- ZnHfO3 (R-3): SevenNet-0 (machine-learned potential) mean atomic volume 11.9 A^3/atom